* α-cristobalite SiO₂(101) surface with 4.9 single silanol groups/nm², reaction O-H* + Ta(OMe)5 → O-Ta(OMe)4* + MeOH (first ligand exchange), 1.63 nm² supercell: RPBE//r²SCAN+rVV10 (remark: not checked against measurements) binding energy of the reactant to the surface (negative if bound) 0.24 eV, net energy change from isolated reactants to isolated products -0.14 eV, final-state energy with the by-product desorbed, referenced to the isolated reactants (best site found) -0.08 eV, ΔE (separated reactants → adsorbed products, before desorption) -0.33 eV, energy of desorption of the volatile reaction product 0.20 eV